First-principles data

Crystal & System & Functional & Remark & Valence band maximum below the vacuum level [eV] \\
\hline
Bi4O3Se3 & sheet & GGA-PBE & - & 5.78 \\
HfS$_2$ & 2D sheet & DFT-LDA & - & 6.37 \\
Sb$_4$Ga$_2$Se$_6$Te$_3$ & 2D sheet, biaxial strain ε$_∥$ = +1% & GGA-PBE & doubtful & 4.79 \\
MgBr$_2$ & 2D sheet & GGA-PBEsol & - & 7.34 \\
ZrHf$_3$Se$_8$ & 2D sheet, biaxial strain ε$_∥$ = +0.75% & GGA-PBE & - & 5.66 \\
W$_3$MoS$_2$Se$_6$ & 2D sheet & HSE06@PBE & doubtful & 5.57 \\
InSbTe$_3$ & 2D sheet, biaxial strain ε$_∥$ = -0.75% & GGA-PBE & doubtful & 4.75 \\
In$_2$Te$_3$ & 2D sheet, cell parameters taken from Sb$_2$Te$_3$ & SCAN & - & 5.00 \\
MoS$_2$ & 2D sheet & GGA-PBEsol & - & 5.94 \\
InSbSTe2 & sheet & LAK & doubtful & 5.71 \\
BiAsSeTe2 & sheet & r²SCAN & - & 5.28 \\
In$_2$SbBr & 2D sheet & GGA-PBEsol & - & 4.62 \\